transition-state theory on rev-vdW-DF2//r²SCAN+rVV10 run on a-Si3N4 slab terminated by NH2 (4.3 nm⁻²) and NH (4.3 nm⁻²), H2O adsorbed on a full inhibitor layer of pivalic acid (bound by tBuCOOH + NH2* → C5H9O2* + NH3; 3.4 per nm²), supercell area 1.16 nm², p_gas = 10 Pa (remark: r2SCAN+rVV10 missed its lab check on layers' densities and losses; one patch of a glass that a learned potential made; the slab has a lower form) finished: log10 of the equilibrium fractional coverage of the molecular (non-dissociated) precursor state at 250 °C, ignoring its reactions = -9.2
HSE06 on r²SCAN geometries run on amorphous InZnO_x (In/Zn = 2/1), In atom (bonded to 6 O; 3.78 Å from the defect) at an O vacancy holding two H (charge +2; as one H on metal and a hydroxyl; the missing O was bonded to 2 In and 2 Zn; nearest metals In at 2.0 Å, Zn at 2.1 Å, In at 2.7 Å, Zn at 3.3 Å and Zn at 3.4 Å) (remark: such values missed their lab check, which had only other elements; a learned potential made the glass) finished: QCC C_Q for In-115 = -183 MHz
rev-vdW-DF2 run on 1/2 Al2(NiPr2)2H4(s) → AlC6H16N(g), C2/c molecular crystal with 2 formula units in the primitive unit cell (remark: this method missed its lab check on differences between like compounds; probably too high, as the crystal has no thermal expansion or disorder; a very soft mode may overstate the entropy and pressure) finished: entropy of sublimation at 298 K and 1 bar = 221 J/(mol K)
ωB97M-V//ωB97X-D3(BJ) run on reaction ZrH3(SH)(g) + e⁻ → ZrH2(SH)⁺(g) + H(g) + 2e⁻ (remark: not checked against measurements) finished: 0 K thermochemical threshold energy = 10.23 eV
r²SCAN+rVV10 run on aniline adsorbed on bare monoclinic ZrO2(-111), molecular adsorbate, areal density 0.75 nm⁻² finished: energy cost of deforming the surface to its adsorbed geometry = 0.23 eV, distortion energy of the adsorbate, E_dist,ads = 0.09 eV, E_int between the deformed adsorbate and surface = -2.01 eV, Ec^nl contribution to E_ads = -0.53 eV
HSE06 on r²SCAN geometries run on low-density amorphous InGaZnO4 (4.75 g/cm³), O atom (bonded to 2 In and 1 Zn at 1.95 to 2.06 Å), undefected host, quenched structure no. 3 (remark: such values missed their lab check; a learned potential made the glass) finished: oxygen-17 quadrupolar coupling C_Q = 5.63 MHz
DFT (r2SCAN) run on BAs [F-43m, no. 216], APB on (110), translated parallel to the fault from the ideal position, 2×10²⁰ conduction electrons per cm³ (remark: not checked against measurements) finished: fault energy per unit area = 289 mJ/m²
ωB97X-D3(BJ) run on the gas-phase ligand exchange Hf(CH3O)4 + AlH3 → HfH(CH3O)3 + AlH2(CH3O) finished: Hf–O bond distance (reacting bond, first reactant) = 1.93 Å, Hf–O Mayer bond order in the first reactant (reacting bond) = 0.98, q(Hf) (Hirshfeld, reactant 1) = 0.88 e, separation between the Al and H atoms of the second reactant's reacting bond = 1.59 Å, MBO of the reacting Al–H bond in reactant 2 = 0.95, Hirshfeld charge at the Al center of the second reactant = 0.49 e
B3LYP-D4/C-PCM with no outer waters run on aqueous [LaF4(OH)]²⁻, trigonal bipyramidal, singlet finished: highest harmonic frequency = 3815 cm^-1
r²SCAN+rVV10 run on SiMe3Cl adsorbed on Mo(110), with half a layer of O in threefold hollows (2×1), molecular adsorbate, areal density 0.89 nm⁻² (remark: at best metastable, as a reacted form is lower in r2SCAN+rVV10) finished: shortest interfacial Cl-Mo bond, adsorbate Cl to substrate Mo = 2.81 Å, largest Δd(Si-Cl) on adsorption = 0.068 Å, largest Δd(Si-C) on adsorption = -0.011 Å
transition-state theory on r²SCAN+rVV10 run on a-SiN:H ([H] = 20 at.%, cell composition Si44N62H26), one triplet O2 molecule, passing through the bottleneck of one cell (ring of 7 Si and 7 N), centred 1.27 Å from the nearest atom of the undeformed glass, tightest contact O to H at 1.76 Å (remark: not checked against measurements; the glass is a bond-switching model; the search can miss sites where the gas takes an electron or reacts; for the intact gas, which may also react with the glass; the gas is partly an ion, which semilocal DFT favours; some of the gas's spin passes to the glass; uncertain by an order of magnitude or more; a real film may be far more permeable) finished: decadic logarithm of the gas permeability coefficient in mol·m⁻¹·s⁻¹·Pa⁻¹ for that cell at infinite dilution and 25 °C = -82.9, decadic logarithm of the gas permeability coefficient in mol·m⁻¹·s⁻¹·Pa⁻¹ for that cell at infinite dilution and 200 °C = -58.2, decadic logarithm of the gas permeability coefficient in mol·m⁻¹·s⁻¹·Pa⁻¹ for that cell at infinite dilution and 400 °C = -45.7
r²SCAN+rVV10 run on α-cristobalite SiO2(101) with a single-silanol density of 4.9 nm⁻², band of the Ru-C stretch of CH bonded to two C and Ru (mixed with the skeletal bend at Ru bonded to five C and two O; skeletal bend at CH bonded to two C and Ru; one mode per cell) at the reacting site after the step O-H* + Ru(EtCp)(dmpd) → O-Ru(EtCp)* + Hdmpd (dmpd = 2,4-dimethylpentadienyl), 1.6 nm² supercell (remark: not checked against measurements; the product may have lower forms; less sure, as it couples to atoms that were held) finished: IR band intensity per simulation cell (electric field along the surface normal) = 1.0 km/mol
CCSD(T)//ωB97X-D3(BJ) run on the gas-phase dissociative electron attachment e⁻ + W(NMe2) → W⁻ + NMe2 (remark: not checked against measurements) finished: 0 K thermochemical threshold energy = 2.47 eV
DFT (r2SCAN) run on zinc blende Al0.67Sc0.33N doped with 16.7% Ga on the cation sites, zero stress, one Al24Sc16Ga8N48 special quasirandom structure (SQS) (remark: not checked against measurements) finished: energy referenced to the wurtzite polymorph = 92.0 meV per formula unit
HISS run on c-Si, (As_Si + C_i) complex, spin magnetic moments of 1 and 0 μB in charge states 0 and -1, respectively (remark: it has rearranged away from the named sites; this method missed its lab check) finished: (0/−1) charge transition level above the VBM = 1.09 eV, (0/−1) charge transition level below the CBM = 0.33 eV
harmonic transition-state theory on optB88-vdW//rev-vdW-DF2 run on the reaction AlH(CH3)2I* → AlH(CH3)I* + CH3* on Al-terminated Al3Ti(110) (remark: the same calculation in rev-vdW-DF2 missed its lab check on barriers; only an estimate, as no saddle converged) finished: log10(k_rev/s⁻¹) at 300 °C, per site at unit coverages = 9.3
HSE06 ΔSCF on r²SCAN geometries run on zinc-blende InP [F-43m, no. 216], V_In center, charge -3, atom: In with 4 P at 2.52 to 2.60 Å, 4.0 Å from the defect (remark: such values missed their lab check, which had only other elements; one k-point can split like atoms by about 0.3 eV) finished: In 3d XPS chemical shift relative to the defect-free host = -0.88 eV
r²SCAN+rVV10 run on Ge on Se's site in free-standing monolayer GeSe (puckered) (remark: the same atoms are lower as another defect; not checked against measurements) finished: formation energy when neutral (from diamond-structure Ge and solid Se) = 2.18 eV, defect formation energy in the neutral charge state, Ge-rich limit = 2.01 eV, defect formation energy in the neutral charge state, Se-rich limit = 2.35 eV
r²SCAN+rVV10 run on hydroxylated α-Al2O3(0001) surface with 15.3 bridging OH groups per nm², surface O atom (bonded to H and 2 Al, and to N of the adsorbate; donating 2 H bonds to O; level with the adsorbate-free surface's top heavy atom) beside intact adsorbed NH, surface coverage 0.73 nm⁻² (remark: at best metastable, as a reacted form is lower) finished: O–H bond length = 0.99 Å, minimum O–Al bond length = 1.91 Å, length of the longest oxygen–aluminum bond = 2.09 Å, d(O–N_ads) = 1.53 Å, minimum hydrogen–acceptor distance in hydrogen bonds donated to oxygen = 1.99 Å
harmonic transition-state theory on r²SCAN+rVV10//rev-vdW-DF2 run on the reaction Ta(CH3)2* + H* → Ta(CH3)* + CH4* on N-terminated ε-TaN(10-11) (remark: the same calculation in rev-vdW-DF2 missed its lab check on barriers; the saddle is only one stage's, and another may be higher; DFT didn't follow the whole path) finished: base-10 logarithm of the per-site forward rate constant in s⁻¹ at 200 °C and unit coverages = -7.5, base-10 logarithm of the per-site forward rate constant in s⁻¹ at 300 °C and unit coverages = -3.8, base-10 logarithm of the per-site forward rate constant in s⁻¹ at 400 °C and unit coverages = -1.2, log10(k_rev/s⁻¹) at 300 °C, per site at unit coverages = 3.8
HISS run on an interstitial O2 molecule in amorphous In-Ga-Zn oxide (In:Ga:Zn = 3:1:2), at a site beside a void where it rests at charge 0 as a triplet O2 molecule, with O bonded to no metal, and O bonded to no metal, Fermi level at the conduction band minimum, against O2 gas (remark: a learned potential made the glass; not checked against measurements, and a related check on crystals missed; without dispersion; one site in one model) finished: formation energy in charge state 0 = 1.69 eV
PBE0-D3(BJ)//ωB97X-D3(BJ) run on gas-phase dissociative electron attachment e⁻ + SiCl2(NEtMe) → SiCl2⁻ + NEtMe (remark: not checked against measurements) finished: 0 K thermochemical threshold energy = 1.00 eV
transition-state theory on HSE06-D3(BJ)//r²SCAN+rVV10 run on otherwise H-covered GaN(0001), with one Al atom in the nearest like top site that isn't bonded to the site, reaction CH3* + H* → CH4(g) (recombinative desorption) at two neighbouring top atoms (Ga-CH3 and Ga-H), H on three top atoms in four, 1.05 nm² cell (remark: r2SCAN+rVV10 missed its lab check on barriers) finished: log10[k(700 °C)/s⁻¹] = -0.4, log10[k(900 °C)/s⁻¹] = 1.9, log10[k(1100 °C)/s⁻¹] = 3.5
transition-state theory on optB88-vdW//r²SCAN+rVV10 run on amorphous HfO2 with 6.7 OH/nm², tetrakis(ethylmethylamido)hafnium adsorbed on a full inhibitor layer of (dimethylamino)trimethylsilane (bound by SiMe3(NMe2) + H* → SiC3H9* + C2H7N; 2.5 per nm²), 1.19 nm² surface unit cell (remark: not checked against measurements; one patch of a glass that a learned potential made; with estimated vibrations) finished: Arrhenius activation energy Ea,des for desorption of the intact molecule, T = 250 °C = 1.19 eV, base-10 logarithm of the rate constant for desorption of the intact molecule in s⁻¹ at 150 °C = 6.2, base-10 logarithm of the rate constant for desorption of the intact molecule in s⁻¹ at 250 °C = 8.9, base-10 logarithm of the rate constant for desorption of the intact molecule in s⁻¹ at 350 °C = 10.8
ωB97M-V//ωB97X-D3(BJ) run on gas-phase negative ion formation via e⁻ + NbF3Cl2 → NbF2Cl2⁻ + F (remark: not checked against measurements; a ground state's spin is unsure) finished: 0 K thermochemical threshold energy = 2.77 eV
HSE06-D3(BJ)//r²SCAN+rVV10 run on HfF4(100) with one added HfF4 unit, reaction Hf* + F* + H2(g) → HfH* + HF(g) at the added Hf atom (originally bonded to 6 F), 1.52 nm² cell (remark: not checked against measurements) finished: ΔE_uptake of the ligand = 1.87 eV
B3LYP-D4/C-PCM run on the first transition state in the aqueous oxidation of the Ge-Ge bond of Ge(OH)3-GeH3 (a cluster model of germanium) by HO2⁻, 3 further explicit waters, etchant at 1 mol/L, multistep oxidation; at this point: Ge-O forms finished: Ge–Ge(leaving group) distance = 2.434 Å, magnitude of the imaginary vibrational frequency = 61 cm^-1, length of the partially formed Ge-O bond = 2.788 Å, angle θ between the incipient bond and the bond to the leaving group (LG) = 81 degrees
PBEsol on r²SCAN geometries run on HfN [Fm-3m], Pt migration by the vacancy mechanism, on Hf's site, paired with a vacancy of Hf (remark: the same calculation in r2SCAN missed its lab check) finished: activation energy of diffusion at a fixed vacancy concentration = 2.96 eV
ωB97X-D3(BJ) run on gaseous B(OH)2⁻, singlet, anion of: dihydroxoboron finished: center–ligand internuclear distance R(B–O) = 1.414 Å, angle between two B–O bonds = 108 degrees
ωB97X-D3(BJ) run on the reactant complex of the gas-phase reaction WF6 + Si(NH2)(OSiH3)3 → W(NHSi(OSiH3)3)F5 + HF, singlet; second reactant: a molecular model of an amino group on oxide; surface modeled: silicon oxynitride finished: d(H–F) for the bond formed by the reaction = 2.30 Å, MBO of the H–F bond that forms in the reaction = 0.00
HSE06 band edges on the r²SCAN+rVV10 line-up run on shorted metal-insulator-metal capacitor with RhAl(110) electrodes and a wurtzite GaN(0001) dielectric, 8-cation-plane slab, RhAl in the CsCl structure epitaxially strained to the slab, atomically abrupt contacts, no domain walls (remark: this method missed its lab check; the electrode is strained by up to 7.4%; in GaN, electron barriers came out too high and hole barriers too low) finished: Schottky barrier for electrons ΦBn (P away from the contact) = 0.94 eV, n-type SBH (polarization into the interface) = 1.72 eV, hole barrier height for polarization directed away from the interface = 2.30 eV, hole injection barrier at the electrode to which the polarization points = 1.52 eV
hybrid DFT (HSE06) run on Si2CN4 [Aea2], In on Si's site finished: dNN(In–N) at q = 0 = 2.02 Å, off-center displacement of In (charge state 0) = 0.47 Å, dNN(In–N) at q = -1 = 2.05 Å, off-center displacement of In (charge state -1) = 0.35 Å, dNN(In–N) at q = -3 = 2.32 Å, off-center displacement of In (charge state -3) = 0.99 Å